First-principles data

Within DFT (LDA), ordered Mg0.5Zn0.5Se in No. 74 is found to have a cell volume per atom of 19.1 Å³/atom.
ordered HgSe0.25Te0.75 in No. 215 (-3.6% axial strain along [111] at fixed cross-section) was studied in Stillinger-Weber (force field), where its energy relative to the unstrained structure equals 9.248 meV/atom and its uniaxial normal stress (compression negative) equals -2.552 GPa.